Crystal, Case, Theory, Remark, "Solution energy at the lowest site (from the free gas, negative if bound, median over 5 cells) [eV]", "Solution energy at the lowest site with zero-point energy (from the free gas, negative if bound, median over 5 cells) [eV]"
Sc2O3 (amorphous), one N2 molecule, r2SCAN+rVV10, "not checked against measurements; a learned potential made the glass; for the intact gas, which may also react with the glass", 1.80, 1.88